DFT results

cubic Ba4N3F (Pm-3m); DFT-HSE06; density of states within about 0.2 eV of the Fermi level: 0.960 states/eV per atom
tetragonal V3TiRh2 (P4mm); DFT-r2SCAN; density of states within about 0.2 eV of the Fermi level: 1.197 states/eV per atom
Au2MnGeS4 (I-4); r2SCAN+rVV10; magnetic moment: 0.00 μB/atom
orthorhombic Al3P2As (Pmm2); GFN1-xTB (tight binding); elastic Debye temperature: 422.1 K
orthorhombic SrVNO2 (Ima2), constrained to the SrNbNO2 lattice; DFT-HSE06; calculated smallest direct gap: 2.811 eV
cubic TiNb3CN3 (Pm-3m); DFT-PBEsol; formation energy: -1.22 eV/atom
tetragonal Cd6S3Se2Te (P-4m2); BEEF-vdW; formation energy: -0.61 eV/atom
hexagonal Cu3Al5 (P-6m2); DFT-HSE06; formation energy: -0.08 eV/atom
trigonal AlB2N3 (P3m1), +1% uniaxial deformation along [11-20]; DFT-PBEsol; energy relative to the unstrained cell: 1.087 meV/atom; uniaxial stress, positive in tension: 4.777 GPa
orthorhombic Ti3Ru4Pt (Pmmm); DFT-PBEsol; lowest optical phonon at the zone centre (negative if imaginary): -50.77 cm⁻¹
coesite (silicon(IV) oxide), under biaxial strain of +2.4% in the (100) plane, other dimensions fixed; DD-r2SCANH; calculated band gap: 9.99 eV [experiment: unstrained SiO2 (amorphous, fused silica): band gap = 8.9 eV]
AgNCO (Cmcm), +0.8% biaxial strain in the (010) plane; r2SCAN+D3(BJ); longest distance from N to its first shell of neighbours: 1.230 Å
triclinic In2SnSi3O11 (P1); HSE06+D3(BJ); electron effective mass: 0.51 m_e
cubic Be3ZnSe4 (P-43m), biaxially strained by +1.5% in the (110) plane; PET-MAD-S 1.6 (machine-learned potential); volume: 18.9 Å³/atom
orthorhombic NbRuMo2 (Imm2); DFT-HSE06; calculated band gap: 0.00 eV
tetragonal PdAuSn4 (P4/mmm); DFT-PBEsol; volume: 23.5 Å³/atom